{"formula": "HgZn2Sn3P6", "sg": "No. 115", "case": "+1% biaxial strain in the (110) plane", "xc": "PW91", "strain energy [meV per atom]": 1.249, "⟨σ∥⟩ (tension positive) [GPa]": 0.825}
{"formula": "3R-molybdenum disulfide", "sg": "No. 160", "case": "-2% biaxial strain in the (0001) plane", "xc": "PET-MAD-S 1.6+D3(BJ) (machine-learned potential)", "strain energy [meV per atom]": 13.66, "⟨σ∥⟩ (tension positive) [GPa]": -6.018}
{"formula": "HgMg3S2Se2", "sg": "P3m1", "case": "-1% biaxial strain in the (11-20) plane", "xc": "r2SCAN", "strain energy [meV per atom]": 1.253, "⟨σ∥⟩ (tension positive) [GPa]": -0.763}
{"formula": "BaPbTi2O6", "sg": "No. 38", "case": "-1.5% biaxial strain in the (001) plane", "xc": "PBEsol", "strain energy [meV per atom]": 6.607, "⟨σ∥⟩ (tension positive) [GPa]": -5.433}
{"formula": "ordered Hf0.5Zr1.5NbN3", "sg": "No. 156", "case": "+1% biaxial strain in the (0001) plane, other dimensions held", "xc": "PBEsol", "remark": "doubtful", "strain energy [meV per atom]": 4.559}
{"formula": "TaNb5P6", "sg": "No. 44", "case": "+2.4% biaxial strain in the (010) plane, other dimensions held", "xc": "PET-OMAD-S (machine-learned potential)", "strain energy [meV per atom]": 20.79, "⟨σ∥⟩ (tension positive) [GPa]": 8.497}
{"formula": "stannite copper zinc germanium selenide", "case": "+3% biaxial strain in the (001) plane", "xc": "MACE-MPA-0 (machine-learned potential)", "strain energy [meV per atom]": 7.808, "⟨σ∥⟩ (tension positive) [GPa]": 1.783}
{"formula": "Ba2MnSnO6", "sg": "No. 164", "case": "+0.5% uniaxial strain along [0001]", "xc": "MACE-MPA-0 (machine-learned potential)", "strain energy [meV per atom]": 0.234, "uniaxial stress σ (positive in tension) [GPa]": 0.943}
{"formula": "LaSb5O12", "sg": "No. 166", "case": "+1% biaxial strain in the (0001) plane", "xc": "PBEsol", "strain energy [meV per atom]": 1.901, "⟨σ∥⟩ (tension positive) [GPa]": 2.370}
{"formula": "Pb4GeSeTe4", "sg": "No. 160", "case": "+1.6% biaxial strain in the (0001) plane, other dimensions held", "xc": "GFN1-xTB (tight binding)", "strain energy [meV per atom]": 7.429, "⟨σ∥⟩ (tension positive) [GPa]": 2.452}
{"formula": "Ga2AlBN4", "sg": "No. 6", "case": "-3% biaxial strain in the (001) plane", "xc": "LDA", "strain energy [meV per atom]": 27.07, "⟨σ∥⟩ (tension positive) [GPa]": -15.81}
{"formula": "ZnSn3O4", "sg": "No. 107", "case": "-1% uniaxial strain along [001]", "xc": "SevenNet-l3i5+D3(BJ) (machine-learned potential)", "strain energy [meV per atom]": 0.150, "uniaxial stress σ (positive in tension) [GPa]": -0.282}
{"formula": "ordered CuIn0.5Ga0.5Se2", "sg": "No. 82", "case": "+4.5% shear strain between [001] and [100]", "xc": "PET-OMat-S (machine-learned potential)", "strain energy [meV per atom]": 4.967, "shear component of the stress tensor [GPa]": 1.492}
{"formula": "SrMgSe2", "sg": "No. 166", "case": "-1.5% biaxial strain in the (0001) plane", "xc": "PBEsol", "strain energy [meV per atom]": 3.629, "⟨σ∥⟩ (tension positive) [GPa]": -1.559}
{"formula": "Cs2HF", "sg": "No. 166", "case": "+1.2% uniaxial strain along [0001]", "xc": "PBE", "strain energy [meV per atom]": 0.205, "uniaxial stress σ (positive in tension) [GPa]": 0.220}
{"formula": "ZnTe", "sg": "F-43m", "case": "+0.75% biaxial strain in the (001) plane", "xc": "PBEsol", "strain energy [meV per atom]": 0.565, "⟨σ∥⟩ (tension positive) [GPa]": 0.486}